Computed values

## amorphous SiO2 with 4.1×10¹⁴ OH/cm², HfI4 adsorbed on a full inhibitor layer of bis(dimethylamino)dimethylsilane (bound by SiMe2(NMe2)2 + H* → SiC4H12N* + C2H7N; 2.1 per nm²), 1.45 nm² cell
r2SCAN+rVV10 results
remark: not checked against measurements; one patch of a glass that a learned potential made; the slab has a lower form
energy of molecular adsorption, with negative values meaning bound: -0.65 eV

## β-Si3N4(0001) terminated with 6.0 Cl/nm² and 6.0 NH/nm², Mo(CO)6 adsorbed, 1.50 nm² cell
optB88-vdW//r2SCAN+rVV10 results
remark: not checked against measurements
energy of molecular adsorption, with negative values meaning bound: -0.48 eV

## clean W(110) surface, tetrakis(dimethylamido)hafnium adsorbed on a full inhibitor layer of methanesulfonic acid (bound by MeSO3H → CH3SO3* + ½ H2; 6.1 per nm²), 1.48 nm² cell
r2SCAN+rVV10 results
remark: not checked against measurements
energy of molecular adsorption, with negative values meaning bound: -0.79 eV

## clean Ru(0001) surface, TiCl4 adsorbed on a full inhibitor layer of bis(dimethylamino)dimethylsilane (bound by SiMe2(NMe2)2 → SiC6H17N2* + ½ H2; 1.9 per nm²), 1.57 nm² cell
r2SCAN+rVV10 results
remark: not checked against measurements; it binds more strongly between the inhibitors; the adsorbed precursor is ionized, so this holds only at about one per cell
energy of molecular adsorption, with negative values meaning bound: -1.00 eV